HSE06+D3(BJ) run on CF2OS [P2_1/c] finished: atomic volume = 16.6 Å3/atom
DFT-PBEsol run on ordered Mg0.25Cd0.75Te [P-4m2] finished: atomic volume = 34.0 Å3/atom
r2SCAN+rVV10 run on Ni5LiP [P4/mmm] finished: atomic volume = 11.0 Å3/atom
DFT-r2SCAN run on WNiCu [Cmmm] finished: atomic volume = 12.7 Å3/atom